monoclinic SrAgTaS4 [#11] by GAM → ΔH_f -0.8 eV atom⁻¹
LiLuPtGe [F-43m] by ωB97X → calculated electronic band gap 4.6 eV
tetragonal In2Al2NAs3 [#115] by GFN1-xTB (tight binding) → mean atomic volume 21 Å³/atom
stannite-type Cu2HgSnTe4, gold-on-tin substitution, 1 in 4 by MS0 (remark: doubtful: it includes the strain energy of another functional's geometry) → substitutional energy 0.6 eV
tetragonal TiS2 [#141], ruthenium-on-titanium substitution, 1 in 8 by r2SCAN meta-GGA → substitutional energy 3.8 eV
Zr [Fm-3m], Ti substituting for Zr, 1 in 27 by HSE03 → N(E) within ~0.4 eV of E_F 1.283 states/eV per atom
orthorhombic ordered Ba0.5Sr0.5CaCuN [#38] by r2SCAN meta-GGA → average distance between Ba and its 2 nearest neighbours 2.718 Å
tetragonal BaIn3Bi(100) slab [#107], 9.8 Å film by HSE06 hybrid DFT → calculated electronic band gap 0.0 eV